Computed values

Q: What does rev-vdW-DF2 give for Sr3ZnIn2 (space group P4/mmm) (on the lattice of Sr3MgIn2)?
A: The density of states within about 0.2 eV of the Fermi level is 0.672 states/eV per atom.

Q: What does PBEsol give for RhPt3B4 (space group C222) (remark: doubtful: it relaxed to a cell whose proportions differ from the given one's by over 8%)?
A: The density of states within about 0.4 eV of the Fermi level is 0.254 states/eV per atom, the highest zone-centre vibration of the computed cell is 896.9 cm⁻¹ and the energy of mixing from PtB and RhB in the I4/mmm structure is -12.59 meV/atom.

Q: What does r2SCAN-L give for orthorhombic Ga4NAs3 (space group Amm2) (on the lattice of Al4NAs3)?
A: The density of states within about 0.2 eV of the Fermi level is 0.112 states/eV per atom.

Task: estimate the PET-OMat-S (machine-learned potential) result for tetragonal LaYRu2Si2 (space group P4mm).
Answer: elastic constant C44 26.27 GPa, Poisson's ratio (Hill average) 0.257, longitudinal speed of sound in a polycrystal 4.438 km/s, transverse speed of sound in a polycrystal 2.538 km/s and elastic Debye temperature 306.3 K

Q: What does HSE06 give for hexagonal TiCuZn (space group P63/mmc) (remark: doubtful: it includes the strain energy of another functional's geometry)?
A: The energy of formation is -0.09 eV per atom.

Task: estimate the r2SCAN result for trigonal Nb5WC3N3 (space group P3m1).
Answer: resistivity from phonons at 300 K (in the basal plane) 25.38 μΩ cm, resistivity from phonons at 300 K (along c) 67.59 μΩ cm, electron-phonon coupling constant λ 0.390 and electrons' mean free path at 300 K 6.106 nm

Q: What does PBEsol0+SOC give for trigonal Mg3Cd3Se5Te (space group P3m1)?
A: The calculated band gap is 1.67 eV.

Task: estimate the DD-RSH-CAM result for tetragonal NaLi2AgI4 (space group I-42m).
Answer: calculated smallest direct gap 5.644 eV

Task: estimate the r2SCAN0 result for Cd4SbAsCl2 (space group I-4).
Answer: calculated band gap 2.01 eV

Q: What does HSE06 give for rhombohedral Ba2LaTaSe6 (space group R-3)?
A: The calculated smallest direct gap is 1.458 eV, the hole mass (harmonic mean over directions) is 0.343 m_e, the shear modulus (Hill average) is 12.00 GPa, the Young's modulus (Hill average) is 33.33 GPa, the elastic constant C11 is 87.52 GPa and the elastic constant C12 is 47.49 GPa.

Q: What does r2SCAN give for trigonal IrRh5Ni3 (space group P31m)?
A: The net moment is 0.39 μB per atom.

Task: estimate the r2SCAN result for W3TaSi8 (space group P4/mmm).
Answer: volume 13.7 Å³ per atom